Simulation summary

We ran r2SCAN meta-GGA on TaNbSb₂ (tantalum niobium antimonide) [Imm2, no. 44] and found that its K0 is 139 GPa.

When Pb4S2TeSe [Pm] is calculated with rVV10, the K0 is 37 GPa.